First-principles data

rigid-ion Morse (force field) predicts that Zr₂SrBaO₆ [I4̄2m] has a lowest q = 0 optical phonon frequency ν_opt (minus sign if imaginary) of 28.72 cm⁻¹.

MACE-MPA-0 (machine-learned potential) gives Sc₃O [R3̄c] a lowest q = 0 optical phonon frequency ν_opt (minus sign if imaginary) of 134.3 cm⁻¹.

PET-OMat-S (machine-learned potential) gives Y5PtSe4 [I4/mmm] a lowest q = 0 optical phonon frequency ν_opt (minus sign if imaginary) of 36.24 cm⁻¹.

DFT-PBEsol gives In₅Ag₁₂Au₂ [C2/m] a lowest q = 0 optical phonon frequency ν_opt (minus sign if imaginary) of 33.76 cm⁻¹.